Simulation summary

SiO₂ over Si₃N₄, added Se atom (bonded to 2 Si at 2.27 to 2.29 Å and 1 N at 2.33 Å; 5.5 Å into the amorphous Si3N4 from the interface) at an N dangling bond (backed by two Si) with Se in place of the N (charge +1; spin moment 1 μB; 5.5 Å into the amorphous Si3N4 from the interface) in a stack by HSE (remark: one small model of the interface) => IAO partial charge on Se in the ground state 0.00 e